DFT-LDA predicts that strontium selenide (space group No. 225) (sheared by +3.6% between the [001] and [110] axes) (remark: doubtful) has an electron effective mass m* of 0.36 m₀.

DFT (PBEsol) predicts that TiVCN (space group No. 160) has a lattice constant a of 2.944 Å, a lattice parameter c of 14.49 Å, a density of 5.714 g cm⁻³ and an average distance from each atom to its closest neighbor of 2.070 Å.